Calculated properties

1. strontium zirconium tin oxide Sr3ZrSn2O9 in P4/mmm, tetragonal: DFT (PBE) calculated Eg 1.12 eV
2. TiSnSi2O8 in Pmmm, orthorhombic: DFT (PBE) calculated Eg 1.26 eV